First-principles data

| compound | space group | case | method | result |
|---|---|---|---|---|
| Be$_{8}$Na$_{6}$O$_{11}$ | P$\bar{1}$ | - | DFT (r2SCAN) | frequency of the strongest IR mode 851 cm⁻¹; integrated intensity of the strongest infrared absorption band 2707 km/mol; sum of IR intensities 14067 km/mol; maximum polar LO phonon wavenumber 1161 cm⁻¹ |
| Sr$_{10}$P$_{6}$O$_{24}$S | P$\bar{3}$ | - | DFT (r2SCAN) | average linear coefficient of thermal expansion (CTE) at 100 K 7.2 ×10⁻⁶ K⁻¹; average linear coefficient of thermal expansion (CTE) at 200 K 10.4 ×10⁻⁶ K⁻¹; average linear coefficient of thermal expansion (CTE) at 300 K 11.6 ×10⁻⁶ K⁻¹; average linear coefficient of thermal expansion (CTE) at 400 K 12.2 ×10⁻⁶ K⁻¹; average linear coefficient of thermal expansion (CTE) at 500 K 12.5 ×10⁻⁶ K⁻¹; average linear coefficient of thermal expansion (CTE) at 700 K 12.9 ×10⁻⁶ K⁻¹ |
| Al$_{3}$AgAs$_{2}$Se$_{2}$ | P$\bar{4}$m2 | - | DFT (r2SCAN) | u$_{rms}$,∥c(Ag, 298 K) 0.141 Å; rms vibrational amplitude of silver in a direction perpendicular to c at 298 K 0.193 Å; u$_{rms}$,∥c(Al, 298 K) 0.099 Å; rms vibrational amplitude of aluminum in a direction perpendicular to c at 298 K 0.096 Å; u$_{rms}$,∥c(As, 298 K) 0.092 Å; rms vibrational amplitude of arsenic in a direction perpendicular to c at 298 K 0.087 Å |
| SnZnSbAs | I2$_{1}$2$_{1}$2$_{1}$ | at 600 K | r²SCAN+rVV10 | phonon thermal conductivity (κ$_{ph}$) 5.1 W/m·K; phonon thermal conductivity of the isotopically pure crystal 5.1 W/m·K; lattice thermal conductivity including grain-boundary scattering (100 nm grains) 2.8 W/m·K; lattice component of thermal diffusivity 3.5 mm²/s; isochoric heat capacity Cv 1.46 MJ/(m³ K); heat-capacity-weighted anharmonic phonon linewidth as a percentage of frequency 2.4 |